Simulation summary

We ran DFT (PBEsol) on monoclinic K6Hg3O (C2/m) and found that its volume is 36.3 Å³/atom.